Simulation summary

compound & space group & theory & result \\
\hline
Ag1 B3 O5 & Pna2_1, no. 33 & r2SCAN & bulk over shear modulus 2.84; longitudinal sound speed 6.45 km/s; transverse sound speed 3.16 km/s; mean sound speed 3.55 km/s; Debye temperature 486 K; minimum lattice thermal conductivity 1.5 W/(m K) \\
Al1 As3 Si1 & Pnma, no. 62 & r2SCAN & hole mass (along a) 0.24 m_e; hole mass (along c) 0.27 m_e; hole mass (along b) 1.4 m_e \\